Formula & Space group & Functional & Remark & Result \\
\hline
PbLa2O4 & Cmcm & MACE-MPA-0 (machine-learned potential) & - & largest normal-mode wavenumber at the simulation cell's Brillouin-zone center 472.6 cm^-1 \\
Pb2TeS & P4/mmm & PET-MAD-S 1.6 (machine-learned potential) & - & largest normal-mode wavenumber at the simulation cell's Brillouin-zone center 90.02 cm^-1 \\
minrecordite (CaZnC$_{2}$O$_{6}$) & - & GGA-PBEsol & - & largest normal-mode wavenumber at the simulation cell's Brillouin-zone center 1413 cm^-1; mixing enthalpy with respect to R$\bar{3}$c CaCO$_{3}$ and R$\bar{3}$c ZnCO$_{3}$ 0.967 meV per atom \\
γ-germanium nitride & - & GGA-PBEsol & - & largest normal-mode wavenumber at the simulation cell's Brillouin-zone center 825.4 cm^-1 \\
Cd3 Hg3 S3 Se2 Te1 & P31m, trigonal & GGA-PBEsol & - & largest normal-mode wavenumber at the simulation cell's Brillouin-zone center 262.3 cm^-1; mixing enthalpy with respect to P3m1 CdHgSTe and P3m1 CdHgSSe -0.956 meV per atom \\
ordered Na$_{0.5}$Li$_{0.5}$Cl & P4/mmm, tetragonal & GGA-PBEsol & doubtful & largest normal-mode wavenumber at the simulation cell's Brillouin-zone center 248.8 cm^-1 \\
ordered Ba$_{0.5}$Sr$_{0.5}$TiO$_{3}$ & I4mm, tetragonal & GGA-PBE & - & largest normal-mode wavenumber at the simulation cell's Brillouin-zone center 770.5 cm^-1 \\
ordered AgI$_{0.5}$Br$_{0.5}$ & P4/mmm, tetragonal & SevenNet-0 (machine-learned potential) & - & largest normal-mode wavenumber at the simulation cell's Brillouin-zone center 96.89 cm^-1; mixing enthalpy with respect to Fm$\bar{3}$m AgBr and Fm$\bar{3}$m AgI -2.726 meV per atom \\
rock salt rubidium chloride & - & GGA-PBEsol & - & largest normal-mode wavenumber at the simulation cell's Brillouin-zone center 125.0 cm^-1 \\
Al1 Ba1 Nb1 O6 Sr1 & I4/mmm, tetragonal & GGA-PBEsol & - & largest normal-mode wavenumber at the simulation cell's Brillouin-zone center 896.0 cm^-1 \\
ordered Sn$_{0.25}$Ge$_{0.75}$O$_{2}$ & P2, monoclinic & GGA-PBEsol & - & largest normal-mode wavenumber at the simulation cell's Brillouin-zone center 767.5 cm^-1; mixing enthalpy with respect to Pbcn SnO$_{2}$ and Pbcn GeO$_{2}$ 23.50 meV per atom \\
rock salt magnesium selenide & - & WC & - & largest normal-mode wavenumber at the simulation cell's Brillouin-zone center 225.4 cm^-1 \\
O8 Rb3 Ta1 & I$\bar{4}$2m, tetragonal & GGA-PBEsol & - & largest normal-mode wavenumber at the simulation cell's Brillouin-zone center 903.3 cm^-1 \\
BaSr3Al2Nb2O12 & I4mm & GGA-PBEsol & - & largest normal-mode wavenumber at the simulation cell's Brillouin-zone center 919.0 cm^-1 \\
Au1 K2 O1 Rb1 & P4/mmm, tetragonal & GGA-PBE & - & largest normal-mode wavenumber at the simulation cell's Brillouin-zone center 196.6 cm^-1 \\
ordered Ta$_{0.5}$Nb$_{2.5}$N$_{5}$ & Cm, monoclinic & MACE-MPA-0 (machine-learned potential) & - & largest normal-mode wavenumber at the simulation cell's Brillouin-zone center 673.3 cm^-1; mixing enthalpy with respect to Cmcm Ta$_{3}$N$_{5}$ and Cmcm Nb$_{3}$N$_{5}$ 3.931 meV per atom \\
ordered Cs$_{2}$Sb$_{1.5}$AsP$_{0.5}$ & Cm, monoclinic & PET-OMat-S (machine-learned potential) & - & largest normal-mode wavenumber at the simulation cell's Brillouin-zone center 384.5 cm^-1; mixing enthalpy with respect to Cm Cs$_{4}$Sb$_{3}$P$_{3}$ and Cm Cs$_{4}$Sb$_{3}$As$_{3}$ -2.203 meV per atom \\
ordered Al$_{0.5}$Ga$_{0.5}$P$_{0.75}$As$_{0.25}$ & Cm, monoclinic & GGA-PBEsol & - & largest normal-mode wavenumber at the simulation cell's Brillouin-zone center 433.3 cm^-1; mixing enthalpy with respect to Cm Ga$_{4}$P$_{3}$As and Cm Al$_{4}$P$_{3}$As 6.783 meV per atom \\
Pb1 S2 Se1 Sn2 & Cmcm, orthorhombic & GGA-PBEsol & - & largest normal-mode wavenumber at the simulation cell's Brillouin-zone center 185.4 cm^-1 \\
ordered PbTe$_{0.25}$S$_{0.75}$ & Pm$\bar{3}$m, cubic & GGA-PBEsol & - & largest normal-mode wavenumber at the simulation cell's Brillouin-zone center 121.3 cm^-1 \\
Pb3 S4 Sn1 & Pm$\bar{3}$m, cubic & GGA-PBEsol & - & largest normal-mode wavenumber at the simulation cell's Brillouin-zone center 132.0 cm^-1 \\
ordered Na$_{0.5}$Li$_{0.5}$BiO$_{3}$ & R32, rhombohedral & AM05 & - & largest normal-mode wavenumber at the simulation cell's Brillouin-zone center 582.0 cm^-1 \\
Al6 As1 P2 Sb3 & Cm, monoclinic & r²SCAN & - & largest normal-mode wavenumber at the simulation cell's Brillouin-zone center 409.3 cm^-1; mixing enthalpy with respect to R3m Al$_{2}$AsSb and R3m Al$_{2}$PSb -0.358 meV per atom \\
Ag1 Cl6 Cs1 K1 Sb1 & F$\bar{4}$3m, cubic & PET-OMat-S (machine-learned potential) & - & largest normal-mode wavenumber at the simulation cell's Brillouin-zone center 261.0 cm^-1 \\